{"formula": "distorted, bare (100) slab of cubic TaN", "case": "surface Ta atom (bonded to H and 5 N; 0.5 Å below the adsorbate-free surface's top heavy atom; one of 3 alike) beside reacted trisilylamine (split into SiH2 (on N and Ta), 3 × H (on Ta) and H4NSi2 (on N and Ta)), θ = 0.65 nm⁻²", "xc": "r2SCAN ΔSCF on r2SCAN+rVV10 geometries", "remark": "its lab check passed, but had no case like this; the thin slab distorts; the surface is metastable, as it has a lower form; the slab is probably too thin, so it may be 0.4 eV off; its calibration, in a metal, may not carry over; other products may be lower", "Fermi-referenced Ta 4f7/2 XPS binding energy calibrated to a single measured peak [eV]": 23.67}
{"formula": "gaseous MoHCl3⁻", "case": "quartet, anion of: trichlorohydridomolybdenum", "xc": "ωB97X-D3(BJ)", "Hirshfeld ρs per Cl atom": 0.14}
{"formula": "clean GaN(10-10)", "case": "band of the antisymmetric Ga-N stretch of NH bonded to three Ga (mixed with the skeletal bend at NH bonded to three Ga; 2 modes per cell) at the reacting site after the step H2O(g) → OH* + H* (at two bonded surface atoms (bare Ga and bare N)), A_cell = 1.3 nm²", "xc": "rev-vdW-DF2", "remark": "not checked against measurements; the product may have lower forms; less sure, as it couples to atoms that were held", "integrated IR absorption intensity per cell, polarised along the surface normal [km/mol]": 0.5}
{"formula": "O2 on Si-terminated Mo5Si3(110)", "xc": "RPBE//rev-vdW-DF2", "remark": "the same calculation in rev-vdW-DF2 missed its lab check on binding energies; some starts fell apart, so it may be short-lived", "harmonic Gibbs free energy of adsorption at 10 Pa and 200 °C [eV]": -0.98, "harmonic Gibbs free energy of adsorption at 10 Pa and 300 °C [eV]": -0.73, "harmonic Gibbs free energy of adsorption at 10 Pa and 400 °C [eV]": -0.49}
{"formula": "SiH(SiH3)2-H + NH3 (Si-H cleavage in water, Si cluster model)", "case": "extra explicit H2O: 3, etchant: 1 mol/L, pathway: direct, no adduct", "xc": "ωB97M-V/SMD//B3LYP-D4", "remark": "this method missed its lab check; the change with temperature is unreliable; rough, as its top isn't a saddle", "maximum Gibbs energy rise from the reactants or any minimum to a later transition state at 80 °C [kJ mol⁻¹]": 174.4, "decadic logarithm of the Eyring–Polanyi rate per bond in s⁻¹ at 80 °C with etchant at 1 mol dm⁻³": -12.9}
{"formula": "perovskite-phase BaTiO3 with 1 titanium substituted for barium and 1 barium vacancy for every 8 formula units", "case": "cell relaxed to zero stress, most favorable configuration found, in space group Pm", "xc": "r2SCAN+rVV10", "remark": "not checked against measurements", "proportion of the valence band edge derived from oxygen states": 0.99, "proportion of the conduction band edge derived from titanium states": 0.89, "proportion of the conduction band edge derived from oxygen states": 0.10}
{"formula": "the gas-phase silylation SiHCl3 + SiHCl3 → SiHCl2SiCl3 + HCl", "xc": "CCSD(T)//ωB97X-D3(BJ)", "remark": "not checked against measurements", "ΔHr(T = 298 K) [kJ mol⁻¹]": 99.1}
{"formula": "H interstitial in amorphous In-Ga-O (In:Ga = 3:1)", "case": "charge -1, with H bonded to In at 1.95 Å, In at 2.07 Å, In at 2.08 Å, In at 2.43 Å, and 2.38 Å from the nearest O", "xc": "r2SCAN", "remark": "a learned potential made the glass; this method's wavenumbers just missed their lab check", "highest H vibrational frequency in the harmonic approximation [cm^-1]": 1326, "Bader atomic charge of H [e]": -0.50}